First-principles data

With PBEsol, we obtain for PdPtGeSi in Cm (remark: doubtful: it includes the strain energy of another functional's geometry) an energy of mixing ΔE_mix (reference states: Pd2GeSi and Pt2GeSi, both in space group Cm) of -15.00 meV/atom.